Task: estimate the r2SCAN result for CuGdMg2 in Cmcm.
Answer: shear modulus μ 30 GPa and Young's modulus 75 GPa

Task: estimate the r2SCAN result for the (211) facet of BeMo2 in I4/mcm.
Answer: E_surf 3.16 J/m2

Q: What does r2SCAN+rVV10 give for orthorhombic N2SiZn in Pna2_1?
A: The D_calc is 4.93 g cm⁻³, the energy relative to competing phases is -213 meV per atom and the cohesive energy of the solid is 5.04 eV per atom.

Q: What does r2SCAN+rVV10 give for AsSc5Te5 in C2/m?
A: The ΔE_f is -1.45 eV per atom.

Task: estimate the r2SCAN result for Rh3S2Tl2 in R-3m.
Answer: root-mean-square band velocity at E_F 3.24 10⁵ m/s, plasma frequency along the a axis 2.87 eV, plasma frequency for light polarized along b 2.87 eV and intraband plasma frequency for c-axis polarisation 3.12 eV

Task: estimate the HSE06+D3 result for Ag2S2SiTe in Cmc2_1.
Answer: highest zone-centre vibrational wavenumber from HSE06, excluding the LO shift 580 1/cm, fraction of the total IR intensity in the strongest line (HSE06) 34 %, IR intensity of the strongest mode (HSE06) 582 km/mol per formula unit, ΣI_IR/V (all modes, HSE06) 12.41 km/mol per Å³ and HSE06 frequency of the most intense IR mode 579 1/cm

Task: estimate the r2SCAN result for the (010) facet of O8SnW2 in P2/c.
Answer: ionisation energy 9.25 eV

Q: What does PBEsol give for Ge3Y in Cmcm?
A: The D_calc is 6.36 g cm⁻³, the energy relative to competing phases is -2 meV per atom and the total density of states (TDOS) at E_F is 0.30 per eV per atom.

Task: estimate the r2SCAN result for the (10-11) facet of Au2CaZn3 in P6/mmm.
Answer: E_surf 1.10 J/m2

Q: What does r2SCAN give for Hf5MnZn4 in P4/mmm?
A: The average volume per atom is 17.3 A^3/atom.

Q: What does r2SCAN give for the (010) facet of Al2Ti3Zn2 in Cmmm?
A: The E_surf is 1.75 J/m2.

Q: What does r2SCAN+rVV10 give for AsK3Se3 in P2_13?
A: The net spin moment is 0.00 μ_B/atom.

Q: What does r2SCAN give for the (110) surface of Zr4Cu3 in I4/mmm?
A: The vacuum work function is 3.95 eV.

Task: estimate the linear response in PBEsol result for KBa2Nb3O9 in P-3m1.
Answer: electron-phonon coupling parameter λ_el-ph 0.18

Q: What does HSE06 give for BCuHg2Se4 in I-4?
A: The ΔE_f is -0.26 eV per atom.

Q: What does HSE06+D3 give for CdAlSbTe in R3m?
A: The clamped-ion dielectric permittivity ε(∞) is 8.49, the lowest optical phonon frequency at Γ is 36 1/cm and the highest Γ-point phonon frequency including LO–TO splitting is 338 1/cm.